{"compound": "amorphous 3:1:2 indium-gallium-zinc oxide", "system": "O atom (bonded to 3 In and 1 Zn; 3.03 Å from the defect) at an O vacancy holding one H (charge +1; as H on metal; the missing O was bonded to 2 In and 1 Ga; nearest metals In at 2.0 Å, In at 2.4 Å, Ga at 2.4 Å, Ga at 3.2 Å and Zn at 3.5 Å)", "method": "r²SCAN", "remark": "not checked against measurements; a learned potential made the glass; without the cell's charged background, about 0.2 eV higher per unit of positive charge; with the core hole its sign may differ", "initial-state O 1s binding-energy shift (relative to its element's mean in the defect-free film) [eV]": 0.37, "initial-state O 1s binding-energy shift (relative to the same atom without the defect) [eV]": 0.09}
{"compound": "gaseous SiMe(OMe)2", "system": "name: dimethoxo(methyl)silicon", "method": "binary-encounter-Bethe (BEB) theory on Hartree-Fock orbitals with an ωB97M-V threshold", "remark": "not checked against measurements", "total electron-impact ionization cross section at 8 eV [Å²]": 0.115, "total electron-impact ionization cross section at 10 eV [Å²]": 0.434, "total electron-impact ionization cross section at 12 eV [Å²]": 0.705, "total electron-impact ionization cross section at 15 eV [Å²]": 1.67, "total electron-impact ionization cross section at 20 eV [Å²]": 4.43, "total electron-impact ionization cross section at 30 eV [Å²]": 9.01}
{"compound": "amorphous ternary oxide containing indium and gallium in a mole ratio of 1 to 1", "system": "Ga atom (bonded to 4 O; 3.60 Å from the defect) at an O vacancy holding one H (charge -1; as H on metal; the missing O was bonded to 3 In and 1 Ga; nearest metals In at 2.0 Å, Ga at 2.1 Å, In at 2.2 Å, In at 2.4 Å and Ga at 3.2 Å)", "method": "r²SCAN", "remark": "such values missed their lab check; a learned potential made the glass; it may ionize in a larger cell; metals trap two of the electrons, and in HSE06 such forms are almost never as stable as charge +1", "quadrupole coupling C_Q of ⁷¹Ga [MHz]": 18.4, "field-gradient asymmetry η": 0.28}
{"compound": "reaction Rh(CH2CHCH2)(CO)2(g) → Rh(s) + 11/4 C(s) + CO2(g) + 5/4 CH4(g)", "method": "rev-vdW-DF2", "remark": "this method missed its lab check, putting depositions too far uphill", "electronic reaction energy [eV]": -2.98, "reaction free energy with each gas at 1 bar (200 °C) [eV]": -3.39, "reaction free energy with each gas at 1 bar (300 °C) [eV]": -3.47, "reaction free energy with each gas at 1 bar (400 °C) [eV]": -3.55}
{"compound": "Al vacancy on Al/Au-terminated fluorite AuAl2(110)", "system": "bulk-terminated surface", "method": "r²SCAN", "remark": "not checked against measurements; this ideal face wouldn't be stable in equilibrium", "effective formation energy (against the bulk, stoichiometric crystal at 300 °C) [eV]": 0.62}
{"compound": "monocation [Ru(HO2)(OH)(H2O)4]⁺ in water solution", "system": "octahedral, doublet, ligand bound by 1 O, protonated at O; ligand, in any protonation state: peroxide", "method": "B3LYP-D4/C-PCM with 12 explicit outer waters", "mean bond length from Ru to the ligand's O [Å]": 1.903, "mean bond length from Ru to hydroxide [Å]": 1.999, "mean bond length from Ru to water [Å]": 2.130, "number of hydrogen bonds donated to the outer waters": 8, "number of hydrogen bonds accepted from the outer waters": 5}
{"compound": "hydroxyl-terminated cubic bixbyite In2O3(111) carrying 3.4 bridging OH groups per nm², after 2.3 OH groups per nm² were each replaced by one Br", "system": "reaction OH(surface) + HBr(g) → Br(surface) + H2O(g), 1.78 nm^2 surface supercell", "method": "r²SCAN+rVV10", "remark": "not checked against measurements", "mean reaction energy (from zero up to this coverage) [eV]": -1.10, "mean reaction energy (from 1.1 per nm² up to this coverage) [eV]": -0.93}
{"compound": "free pair of neutral silver and mercury atoms", "system": "lowest-lying state found, taken as positive with the positive pole at Hg", "method": "scalar-relativistic r²SCAN", "dipole moment (2.6 Å apart) [D]": 0.51}
{"compound": "amorphous 4:2:3 indium-gallium-zinc oxide", "system": "O atom (bonded to 2 In and 1 Ga; 3.73 Å from the defect) at an O vacancy holding one H (charge -1; as H on metal; the missing O was bonded to 3 In; nearest metals In at 1.4 Å, In at 2.1 Å, In at 2.3 Å, Zn at 2.9 Å and Zn at 3.3 Å)", "method": "LAK on r²SCAN geometries", "remark": "such values missed their lab check; a learned potential made the glass; it may ionize in a larger cell; metals trap two of the electrons, and in HSE06 such forms are almost never as stable as charge +1", "quadrupole coupling C_Q of ¹⁷O [MHz]": 4.51}
{"compound": "D022 Ni3V", "space_group": "#139", "system": "(001) surface orientation, [100] transport direction, no grain boundaries, purely diffuse surface scattering", "method": "r²SCAN + a Boltzmann size-effect model", "remark": "not checked against measurements; its bulk resistivity comes from a calculation that missed its lab check", "thin-film resistivity at 295 K (5 nm thick) [μΩ cm]": 25.7, "thin-film resistivity at 295 K (10 nm thick) [μΩ cm]": 20.1, "thin-film resistivity at 295 K (20 nm thick) [μΩ cm]": 16.9}
{"compound": "Ti(N(CH3)2)2(HCl)NCl adsorbed on N/Ti-terminated TiN(100)", "method": "optB88-vdW//rev-vdW-DF2", "remark": "the same calculation in rev-vdW-DF2 missed its lab check", "formation energy (against Ti(s), CH4(g), NH3(g), HCl(g) and H2(g)) [eV]": -2.66}
{"compound": "reaction 1/2 [RhCl(CO)2]2(g) + 1/2 H2(g) → Rh(s) + 2 CO(g) + HCl(g)", "method": "ωB97M(2) with measured sublimation enthalpies", "remark": "the same calculation in ωB97M-V missed its lab check", "reaction enthalpy at 298 K [eV]": 1.09}